When wolframite-type ScTaO4 [P2/c] (+2.4% uniaxial strain along [010], other dimensions held) is calculated with PBEsol, the E(ε) − E(0) is 4.770 meV/atom and the applied uniaxial stress (σ > 0 for tension) is 5.900 GPa.
When TiMoCo3Pt3 [P-4m2] ((001) plane strained biaxially by -1.5%) is calculated with PET-OMat-S (machine-learned potential), the E(ε) − E(0) is 5.880 meV/atom and the average in-plane stress (σxx + σyy)/2 (tensile > 0) is -4.661 GPa.
When ScAgSe2 [P-3m1] ((10-10) plane strained biaxially by +1.5%) is calculated with PET-OMat-S (machine-learned potential), the E(ε) − E(0) is 2.467 meV/atom and the average in-plane stress (σxx + σyy)/2 (tensile > 0) is 1.094 GPa.
We ran PET-OMat-S (machine-learned potential) on CdHgZn2Te4 [Pm] (+2.4% biaxial strain in the (001) plane) and found that its E(ε) − E(0) is 7.778 meV/atom and its average in-plane stress (σxx + σyy)/2 (tensile > 0) is 1.531 GPa.
When Sn3SeTe2 [C2/c] ((001) plane strained biaxially by -1.6%) is calculated with PBEsol, the E(ε) − E(0) is 3.256 meV/atom and the average in-plane stress (σxx + σyy)/2 (tensile > 0) is -1.072 GPa.
We ran PET-OMat-S (machine-learned potential) on A15 Nb3Si [Pm-3n] (-2.4% biaxial strain in the (111) plane) and found that its E(ε) − E(0) is 17.53 meV/atom and its average in-plane stress (σxx + σyy)/2 (tensile > 0) is -7.399 GPa.
When NpH2 [Fm-3m] ((001) plane strained biaxially by +1.6%) is calculated with r2SCAN (remark: not the ground state; doubtful: the cells may be in different spin or electronic states, so their differences needn't come from the stated change), the E(ε) − E(0) is -1.434 meV/atom and the average in-plane stress (σxx + σyy)/2 (tensile > 0) is 0.580 GPa.
When Co5Pd [P4/mmm] (-1.5% biaxial strain in the (110) plane) is calculated with EAM (force field), the E(ε) − E(0) is 3.113 meV/atom and the average in-plane stress (σxx + σyy)/2 (tensile > 0) is -2.937 GPa.
When tetragonal Mo2B [I4/mcm] ((100) plane strained biaxially by -1.5%) is calculated with MACE-MPA-0 (machine-learned potential), the E(ε) − E(0) is 8.932 meV/atom and the average in-plane stress (σxx + σyy)/2 (tensile > 0) is -8.218 GPa.
When Pb2SnS3 [Pmmn] ((001) in-plane biaxial strain of +1%, no out-of-plane cell relaxation) is calculated with r2SCAN, the E(ε) − E(0) is 2.052 meV/atom and the average in-plane stress (σxx + σyy)/2 (tensile > 0) is 1.285 GPa.
We ran PET-MAD-S 1.6 (machine-learned potential) on Ti4GeC2P [P-6m2] (-0.5% uniaxial deformation along [11-20]) and found that its E(ε) − E(0) is 0.228 meV/atom and its applied uniaxial stress (σ > 0 for tension) is -1.116 GPa.
When AgGaS2 [P3m1] (+1.5% uniaxial strain along [11-20]) is calculated with SCAN+rVV10, the E(ε) − E(0) is 0.684 meV/atom and the applied uniaxial stress (σ > 0 for tension) is 1.063 GPa.